GGA-PBEsol gives trigonal InAuSb2 (P3m1) a N(E) within ~0.4 eV of EF of 0.510 states/eV per atom.
GGA-PBE predicts that monoclinic cobalt diantimonide (P21/c) (+1% axial strain in the [100] direction) has a N(E) within ~0.4 eV of EF of 0.316 states/eV per atom, a strain energy Es of 0.945 meV/atom and a σ_uniaxial (tensile > 0) of 1.588 GPa.
r²SCAN gives monoclinic ordered Sn0.25Si0.25Ge0.5 (Pm) a N(E) within ~0.4 eV of EF of 0.044 states/eV per atom.
DFT-LDA predicts that orthorhombic CrSb2 (chromium diantimonide) (Fdd2) (+3% biaxial strain in (010), no Poisson relaxation) has a N(E) within ~0.4 eV of EF of 0.374 states/eV per atom and a max. atomic spin moment ms of 3.261 μ_B. When unstrained CrSb2 (phase not stated) is measured, the ordered moment is 1.94 μB (for Cr, 4 K, neutron diffraction).
GGA-PBE predicts that orthorhombic FeCoB2 (Pmn21) has a N(E) within ~0.4 eV of EF of 0.669 states/eV per atom, a spin polarization P close to the Fermi level of -48.44 %, a max. atomic spin moment ms of 1.211 μ_B and a relative energy E_rel (reference: P21/m ordering) of -3.637 meV/atom.
GGA-PBE gives tetragonal Fe9Pt2Pd (P4/mmm) a N(E) within ~0.4 eV of EF of 1.091 states/eV per atom, a spin polarization P close to the Fermi level of -57.50 % and a max. atomic spin moment ms of 2.762 μ_B.
GGA-PBE predicts that orthorhombic ReBiO4 (Cmcm) has a N(E) within ~0.4 eV of EF of 0.233 states/eV per atom.
r²SCAN predicts that ZrVO4 (Pmc21) (no spin) has a N(E) within ~0.4 eV of EF of 0.401 states/eV per atom and a total energy referenced to the ferromagnetically initialised calculation of 350.6 meV per V atom.
GGA-PBEsol predicts that CsBiRe2O8 (P-3m1) (+3% biaxial strain in the (0001) plane, other dimensions held) has a N(E) within ~0.4 eV of EF of 0.500 states/eV per atom, a strain energy Es of 6.302 meV/atom and a mean biaxial stress (tension positive) of 1.691 GPa.
r2SCAN+SOC predicts that orthorhombic VRu2IrO8 (Imm2) (at 10 gigapascals) has a N(E) within ~0.4 eV of EF of 0.454 states/eV per atom.
r²SCAN gives cubic MnAu (Pm-3m) (+1% axial strain in the [001] direction) a N(E) within ~0.4 eV of EF of 0.376 states/eV per atom and a max. atomic spin moment ms of 4.159 μ_B. Experimentally, unstrained MnAu (CsCl type, tetragonally distorted at room temperature, P4/mmm) has an ordered moment of 4.6 μB (for Mn, extrapolated to 0 K).
GGA-PBE gives Ti3VO8 (P-4m2) (-0.8% uniaxial strain along [001]) a N(E) within ~0.4 eV of EF of 0.244 states/eV per atom, a spin polarization P close to the Fermi level of 87.09 %, a max. atomic spin moment ms of 0.950 μ_B, a strain energy Es of 0.287 meV/atom and a σ_uniaxial (tensile > 0) of -0.846 GPa.